According to r2SCAN on r2SCAN+rVV10 geometries, a surface O atom (bonded to Si; accepting an H bond from N, accepting an H bond from O; 0.1 Å below the adsorbate-free surface's top heavy atom) beside reacted HNEt2 (turned into C4H12N (with H from the slab, with no bond to the surface)) on amorphous SiO2 with 4.1 OH per nm² (coverage 0.69 per nm²) (remark: one small patch, and a learned potential made the glass; the surface is metastable, as it has a lower form; other products may be lower) has an atoms-in-molecules (AIM) charge on O in the ground state of -1.50 e and a final-state partial charge on O from Bader analysis, including the charge of the core hole of -0.83 e.

At the DFT-r2SCAN level, Si on Hf's site next to interstitial O in monoclinic HfO2 (P21/c) (charge -2, on the O site with 3 Hf at 2.04 to 2.14 Å, atom: O with 3 Hf at 2.03 to 2.32 Å and 4 O at 2.42 to 2.63 Å, part of the defect) shows a QTAIM atomic charge of O in the ground state of -1.28 e.